{"formula": "manganese copper zinc phosphide (MnCuZnP2)", "sg": "Pm", "xc": "r²SCAN+rVV10", "formation energy [eV per atom]": -0.29}
{"formula": "Mn3GeN", "sg": "Cmcm", "xc": "r2SCAN meta-GGA", "formation energy [eV per atom]": -0.40}
{"formula": "PdP2S4", "sg": "P21/c", "case": "no spin", "xc": "r²SCAN+rVV10", "formation energy [eV per atom]": -0.23}
{"formula": "ordered Mg1.5Zn0.5Co", "sg": "Fd-3m", "xc": "r²SCAN+rVV10", "formation energy [eV per atom]": 0.03}
{"formula": "InSi", "sg": "Cccm", "xc": "r2SCAN meta-GGA", "formation energy [eV per atom]": 0.03}
{"formula": "iron molybdenum oxide (Fe2MoO6)", "sg": "P21/c", "xc": "r²SCAN+U", "formation energy [eV per atom]": -1.75}
{"formula": "Cu4MoO5", "sg": "I4", "xc": "r2SCAN meta-GGA", "formation energy [eV per atom]": -1.10}
{"formula": "intermetallic Mn2Cu", "sg": "Fmmm", "xc": "r2SCAN meta-GGA", "formation energy [eV per atom]": -0.01}
{"formula": "ordered In0.5Ga0.5O", "sg": "P21/m", "xc": "r2SCAN meta-GGA", "formation energy [eV per atom]": -1.66}
{"formula": "chromium titanium fluoride (CrTiF8)", "sg": "P-1", "xc": "r²SCAN+U", "formation energy [eV per atom]": -3.09}
{"formula": "FeVS2Cl2", "sg": "Cc", "xc": "r²SCAN+D4", "formation energy [eV per atom]": -1.11}
{"formula": "RaZrF6", "sg": "Fm-3m", "xc": "r2SCAN meta-GGA", "formation energy [eV per atom]": -4.06}
{"formula": "Mg4Sc3Ti5S16", "sg": "R-3m", "xc": "r2SCAN meta-GGA", "formation energy [eV per atom]": -1.76}
{"formula": "barium tin molybdenum oxide (BaSnMoO6)", "sg": "P-1", "xc": "r2SCAN meta-GGA", "formation energy [eV per atom]": -2.40}
{"formula": "ThCo2", "sg": "Cmmm", "xc": "r2SCAN meta-GGA", "formation energy [eV per atom]": -0.08}
{"formula": "intermetallic Ti2NbGa", "sg": "Fm-3m", "xc": "r2SCAN meta-GGA", "formation energy [eV per atom]": -0.28}